hexagonal Co$_3$PdNi$_2$ in P$\bar{6}$m2, no. 187 by PBEsol → bulk modulus 225 GPa
rhombohedral Sn$_3$P$_4$ in R$\bar{3}$m, no. 166, neutral P vacancy (site 2 of 2), periodic cell with 28 atoms by PBEsol → density of states within about 0.4 eV of the Fermi level 0.318 states/eV per atom
monoclinic Tl$_5$InS$_4$ in C2/m, no. 12, 2D sheet, thickness 1 layer by r²SCAN+rVV10 → energy of formation -0.46 eV/atom
orthorhombic PtS$_2$ in Pbca, no. 61, 2D sheet, 2L by TPSS → electron affinity 3.76 eV